When V4GaSiN2 (P-6m2) is calculated with r2SCAN (remark: doubtful), the resistivity from phonons at 300 K (in the basal plane) is 51.97 μΩ cm, the resistivity from phonons at 300 K (along c) is 353.1 μΩ cm, the electron-phonon coupling constant λ is 1.113 and the electrons' mean free path at 300 K is 1.313 nm.
We ran r2SCAN on Cu3Si (I4/mmm) and found that its resistivity from phonons at 300 K (in the basal plane) is 5.417 μΩ cm, its resistivity from phonons at 300 K (along c) is 6.926 μΩ cm, its electron-phonon coupling constant λ is 0.261 and its electrons' mean free path at 300 K is 16.56 nm. In experiments on Cu3Si (phase not stated), the resistivity is 53 μΩ cm (film, 293 K).
We ran PBEsol on the molybdenum cobalt silicide MoCoSi (P-62m) (at the lattice parameters of TiCoSi) (remark: doubtful) and found that its resistivity from phonons at 300 K (in the basal plane) is 129.3 μΩ cm, its resistivity from phonons at 300 K (along c) is 184.5 μΩ cm, its electron-phonon coupling constant λ is 0.436 and its electrons' mean free path at 300 K is 1.546 nm.
When TaMo7 intermetallic (P4/mmm) is calculated with r2SCAN, the resistivity from phonons at 300 K (in the basal plane) is 6.869 μΩ cm, the resistivity from phonons at 300 K (along c) is 7.133 μΩ cm, the electron-phonon coupling constant λ is 0.267 and the electrons' mean free path at 300 K is 15.80 nm.
When PtIn intermetallic (P6_3/mmc) is calculated with PBEsol, the resistivity from phonons at 300 K (in the basal plane) is 4.533 μΩ cm, the resistivity from phonons at 300 K (along c) is 9.781 μΩ cm, the electron-phonon coupling constant λ is 0.217 and the electrons' mean free path at 300 K is 23.82 nm.
We ran PBEsol on RhAl5 intermetallic (P4/mmm) and found that its resistivity from phonons at 300 K (in the basal plane) is 7.189 μΩ cm, its resistivity from phonons at 300 K (along c) is 10.76 μΩ cm, its electron-phonon coupling constant λ is 0.401 and its electrons' mean free path at 300 K is 12.68 nm.
When TiNiC (P-62m) is calculated with PBEsol (remark: doubtful), the resistivity from phonons at 300 K (in the basal plane) is 133.3 μΩ cm, the resistivity from phonons at 300 K (along c) is 62.03 μΩ cm, the electron-phonon coupling constant λ is 0.443 and the electrons' mean free path at 300 K is 5.518 nm.
We ran PBEsol on Ta2Nb3C2N3 (P-6m2) (at the lattice parameters of Ta2Mo3C2N3) and found that its resistivity from phonons at 300 K (in the basal plane) is 16.74 μΩ cm, its resistivity from phonons at 300 K (along c) is 108.0 μΩ cm, its electron-phonon coupling constant λ is 0.344 and its electrons' mean free path at 300 K is 6.644 nm.
We ran r2SCAN on Hf4RhCd (P4/mmm) and found that its resistivity from phonons at 300 K (in the basal plane) is 24.84 μΩ cm, its resistivity from phonons at 300 K (along c) is 74.25 μΩ cm, its electron-phonon coupling constant λ is 0.396 and its electrons' mean free path at 300 K is 5.366 nm.
We ran PBEsol on the platinum aluminum silicide PtAlSi (P4/nmm) (at the lattice parameters of PtGaSi) and found that its resistivity from phonons at 300 K (in the basal plane) is 14.31 μΩ cm, its resistivity from phonons at 300 K (along c) is 22.62 μΩ cm, its electron-phonon coupling constant λ is 0.653 and its electrons' mean free path at 300 K is 7.601 nm.
We ran r2SCAN on ordered W0.5Mo0.5Rh3 (P-6m2) and found that its resistivity from phonons at 300 K (in the basal plane) is 21.81 μΩ cm, its resistivity from phonons at 300 K (along c) is 19.82 μΩ cm, its electron-phonon coupling constant λ is 0.437 and its electrons' mean free path at 300 K is 6.143 nm.
When the tungsten vanadium carbide W3V2C5 (P-6m2) is calculated with r2SCAN, the resistivity from phonons at 300 K (in the basal plane) is 43.15 μΩ cm, the resistivity from phonons at 300 K (along c) is 545.6 μΩ cm, the electron-phonon coupling constant λ is 0.695 and the electrons' mean free path at 300 K is 2.629 nm.
When NbNiCuAl intermetallic (P6_3mc) is calculated with r2SCAN, the resistivity from phonons at 300 K (in the basal plane) is 73.48 μΩ cm, the resistivity from phonons at 300 K (along c) is 80.03 μΩ cm, the electron-phonon coupling constant λ is 0.457 and the electrons' mean free path at 300 K is 2.765 nm.
We ran r2SCAN on V4C2AsSe (P-6m2) and found that its resistivity from phonons at 300 K (in the basal plane) is 49.25 μΩ cm, its resistivity from phonons at 300 K (along c) is 44.63 μΩ cm, its electron-phonon coupling constant λ is 0.602 and its electrons' mean free path at 300 K is 2.876 nm.
When NbSi2C3 (P6_3mc) is calculated with PBEsol (remark: doubtful), the resistivity from phonons at 300 K (in the basal plane) is 127.3 μΩ cm, the resistivity from phonons at 300 K (along c) is 161.1 μΩ cm, the electron-phonon coupling constant λ is 1.060 and the electrons' mean free path at 300 K is 1.386 nm.
We ran r2SCAN on Nb3MoRu2 (P4/mmm) and found that its resistivity from phonons at 300 K (in the basal plane) is 64.99 μΩ cm, its resistivity from phonons at 300 K (along c) is 87.78 μΩ cm, its electron-phonon coupling constant λ is 1.406 and its electrons' mean free path at 300 K is 3.492 nm.
We ran PBEsol on PtAg5 intermetallic (P4/mmm) and found that its resistivity from phonons at 300 K (in the basal plane) is 2.647 μΩ cm, its resistivity from phonons at 300 K (along c) is 3.214 μΩ cm, its electron-phonon coupling constant λ is 0.150 and its electrons' mean free path at 300 K is 36.35 nm.
We ran r2SCAN on the nickel germanide Ni3Ge (P6_3/mmc) and found that its resistivity from phonons at 300 K (in the basal plane) is 22.56 μΩ cm, its resistivity from phonons at 300 K (along c) is 7.321 μΩ cm, its electron-phonon coupling constant λ is 0.208 and its electrons' mean free path at 300 K is 9.918 nm.
We ran r2SCAN on RuNiIr intermetallic (I4mm) (at the lattice parameters of RuNiCu) and found that its resistivity from phonons at 300 K (in the basal plane) is 7.724 μΩ cm, its resistivity from phonons at 300 K (along c) is 9.973 μΩ cm, its electron-phonon coupling constant λ is 0.410 and its electrons' mean free path at 300 K is 5.849 nm.
We ran r2SCAN on the scandium palladium aluminum silicide Sc3PdAl3Si2 (P-62m) and found that its resistivity from phonons at 300 K (in the basal plane) is 35.05 μΩ cm, its resistivity from phonons at 300 K (along c) is 60.72 μΩ cm, its electron-phonon coupling constant λ is 0.406 and its electrons' mean free path at 300 K is 6.100 nm.
When HfZr2 intermetallic (I4/mmm) is calculated with PBEsol, the resistivity from phonons at 300 K (in the basal plane) is 32.72 μΩ cm, the resistivity from phonons at 300 K (along c) is 41.21 μΩ cm, the electron-phonon coupling constant λ is 1.178 and the electrons' mean free path at 300 K is 1.997 nm.
When YAgAl intermetallic (P-62m) (at the lattice parameters of YCuAl) is calculated with PBEsol, the resistivity from phonons at 300 K (in the basal plane) is 38.30 μΩ cm, the resistivity from phonons at 300 K (along c) is 15.94 μΩ cm, the electron-phonon coupling constant λ is 0.273 and the electrons' mean free path at 300 K is 7.793 nm.
When ordered Al0.5Ga0.5 (R-3m) is calculated with r2SCAN, the resistivity from phonons at 300 K (in the basal plane) is 5.479 μΩ cm, the resistivity from phonons at 300 K (along c) is 4.759 μΩ cm, the electron-phonon coupling constant λ is 0.820 and the electrons' mean free path at 300 K is 10.27 nm.
We ran r2SCAN on ordered Zr3Ga0.5Al0.5 (P-6m2) and found that its resistivity from phonons at 300 K (in the basal plane) is 97.11 μΩ cm, its resistivity from phonons at 300 K (along c) is 36.62 μΩ cm, its electron-phonon coupling constant λ is 0.621 and its electrons' mean free path at 300 K is 6.491 nm.